| Formula | Space group | Method | Formation energy [eV per atom] |
|---|---|---|---|
| Sn3Ge | P-4m2 | r2SCAN meta-GGA | 0.04 |
| GeB2Se5 | P-4m2 | r2SCAN+rVV10 | -0.05 |